Simulation summary

B- and P-doped silica glass with B:P:Si = 3:2:14 (simulated as Si28B6P4O75), reaction B-O + H2O → B-OH + H-O of one molecule with one B-O bond, at one 1.36 Å bond picked for a low product, with the attacked B bonded to 3 O, and the leaving O to 1 B and 1 Si at an angle of 149° to the bond, in the product by r2SCAN+rVV10 (remark: the glass is a bond-switching model; other bonds change too) -> B(attacked)–O(leaving) distance 3.33 Å, distance between the attacked B and the O of the molecule 1.35 Å, distance between the attacking molecule's oxygen and the transferring hydrogen 4.10 Å, separation between the departing oxygen and the hydrogen being transferred 0.98 Å